Computed values

- orthorhombic YCuWO6 (space group Pna2_1, orthorhombic): r2SCAN+U density 7.01 g/cm^3, E_hull (compound itself excluded from the hull) 30 meV atom⁻¹
- Tm3YS6 (space group R3): r2SCAN density 5.35 g/cm^3, E_hull (compound itself excluded from the hull) 15 meV atom⁻¹
- orthorhombic NbNi2 (space group Immm, orthorhombic): r2SCAN density 9.09 g/cm^3, E_hull (compound itself excluded from the hull) 48 meV atom⁻¹, atomisation energy per atom 5.43 eV/atom, N(EF) 0.69 per eV per atom
- orthorhombic TlSc3O5 (space group Cmcm, orthorhombic): r2SCAN density 5.26 g/cm^3, E_hull (compound itself excluded from the hull) 125 meV atom⁻¹, atomisation energy per atom 6.35 eV/atom
- MnFeCo2Si6 (space group Immm): r2SCAN density 5.63 g/cm^3, E_hull (compound itself excluded from the hull) 70 meV atom⁻¹, atomisation energy per atom 4.84 eV/atom, N(EF) 0.32 per eV per atom
- AgTiIO6 (space group P312): r2SCAN density 5.31 g/cm^3, E_hull (compound itself excluded from the hull) 54 meV atom⁻¹, atomisation energy per atom 4.11 eV/atom
- orthorhombic SrAcMgO2(AsO4) (space group Pnma, orthorhombic): r2SCAN density 5.34 g/cm^3, E_hull (compound itself excluded from the hull) 136 meV atom⁻¹, atomisation energy per atom 5.36 eV/atom
- ZnAl6As4Se4 (space group Pm): r2SCAN+rVV10 density 3.97 g/cm^3, E_hull (compound itself excluded from the hull) 23 meV atom⁻¹, atomisation energy per atom 3.90 eV/atom
- Li47TcO23N (space group Pm): r2SCAN density 2.37 g/cm^3, atomisation energy per atom 3.83 eV/atom
- rhombohedral Au7Hg (space group R-3m, rhombohedral): r2SCAN density 18.11 g/cm^3, E_hull (compound itself excluded from the hull) 41 meV atom⁻¹, atomisation energy per atom 3.02 eV/atom, N(EF) 0.27 per eV per atom
- NaSc8HfW3C9F6 (space group Cm): r2SCAN density 6.19 g/cm^3, atomisation energy per atom 6.59 eV/atom, N(EF) 0.175 per eV per atom
- KLiTlGaF6 (space group F-43m): r2SCAN density 5.47 g/cm^3, E_hull (compound itself excluded from the hull) 10 meV atom⁻¹, atomisation energy per atom 4.12 eV/atom
- Al8CO4N4 (space group P3): r2SCAN density 3.05 g/cm^3, E_hull (compound itself excluded from the hull) 44 meV atom⁻¹, atomisation energy per atom 6.00 eV/atom
- triclinic Rb6SbTe5O11F7 (space group P-1, triclinic): r2SCAN+rVV10 density 4.55 g/cm^3, E_hull (compound itself excluded from the hull) 9 meV atom⁻¹, atomisation energy per atom 3.86 eV/atom
- hexagonal BaAuSb (space group P6_3/mmc, hexagonal): r2SCAN density 8.06 g/cm^3, E_hull (compound itself excluded from the hull) -127 meV atom⁻¹, atomisation energy per atom 3.75 eV/atom, N(EF) 0.03 per eV per atom
- RbBa2Pt8 (space group Cm): r2SCAN density 11.67 g/cm^3, E_hull (compound itself excluded from the hull) 24 meV atom⁻¹, atomisation energy per atom 5.14 eV/atom, N(EF) 0.37 per eV per atom
- Na28Li4Cu (space group P4mm), no spin: r2SCAN density 1.08 g/cm^3, atomisation energy per atom 1.18 eV/atom, N(EF) 0.424 per eV per atom
- hexagonal BaS (space group P6_3/mmc, hexagonal): r2SCAN density 4.25 g/cm^3, E_hull (compound itself excluded from the hull) 12 meV atom⁻¹, atomisation energy per atom 4.91 eV/atom [measured: BaS (Fm-3m): density 4.25 g/cm³ (given as specific gravity), cohesive energy 918 kJ/mol, or 4.76 eV per atom (heats of formation)]
- η-carbide Nb3Cr3C: r2SCAN density 7.81 g/cm^3, E_hull (compound itself excluded from the hull) 139 meV atom⁻¹, atomisation energy per atom 5.45 eV/atom, N(EF) 0.19 per eV per atom
- triclinic SnV16S24 (space group P-1, triclinic): PBEsol density 4.34 g/cm^3, E_hull (compound itself excluded from the hull) 56 meV atom⁻¹, N(EF) 0.59 per eV per atom
- trigonal La3C12As2 (space group P-3m1, trigonal): r2SCAN+D4 density 4.85 g/cm^3, E_hull (compound itself excluded from the hull) 5 meV atom⁻¹, N(EF) 0.20 per eV per atom
- orthorhombic YTeBr (space group Pnma, orthorhombic): r2SCAN+rVV10 density 5.21 g/cm^3, E_hull (compound itself excluded from the hull) 48 meV atom⁻¹, atomisation energy per atom 4.61 eV/atom
- tetragonal CrNiPt2 (space group P4/mmm, tetragonal): r2SCAN density 15.22 g/cm^3, E_hull (compound itself excluded from the hull) 28 meV atom⁻¹, atomisation energy per atom 5.16 eV/atom, N(EF) 0.75 per eV per atom
- monoclinic CeNb2C3 (space group C2/m, monoclinic): r2SCAN density 7.72 g/cm^3, atomisation energy per atom 7.08 eV/atom, N(EF) 0.429 per eV per atom
- rhombohedral As2Te2Se (space group R-3m, rhombohedral): r2SCAN+D4 density 5.99 g/cm^3, E_hull (compound itself excluded from the hull) 5 meV atom⁻¹
- orthorhombic LaMn2SiN (space group Cmcm, orthorhombic): r2SCAN density 6.02 g/cm^3, E_hull (compound itself excluded from the hull) -45 meV atom⁻¹, atomisation energy per atom 4.85 eV/atom
- monoclinic Na2Ti4O9 (space group P2_1/m, monoclinic): r2SCAN density 3.34 g/cm^3, E_hull (compound itself excluded from the hull) 21 meV atom⁻¹, atomisation energy per atom 6.16 eV/atom
- Ca2MgTe3 (space group Cmc21): r2SCAN+rVV10 density 4.49 g/cm^3, E_hull (compound itself excluded from the hull) 41 meV atom⁻¹, atomisation energy per atom 3.88 eV/atom
- monoclinic Be2NiAl2GeO8 (space group P2_1/c, monoclinic): r2SCAN+U density 4.61 g/cm^3
- orthorhombic Hf3Pt3In2Sb (space group Imm2, orthorhombic): r2SCAN density 12.67 g/cm^3, E_hull (compound itself excluded from the hull) 12 meV atom⁻¹, atomisation energy per atom 5.80 eV/atom, N(EF) 0.66 per eV per atom
- Mn8Ir9Au5Al4 (space group Cmmm): r2SCAN density 14.28 g/cm^3, E_hull (compound itself excluded from the hull) 44 meV atom⁻¹, atomisation energy per atom 5.23 eV/atom, N(EF) 0.33 per eV per atom
- B5C2N5 (space group Cc): r2SCAN+rVV10 density 2.32 g/cm^3, E_hull (compound itself excluded from the hull) 31 meV atom⁻¹, atomisation energy per atom 7.05 eV/atom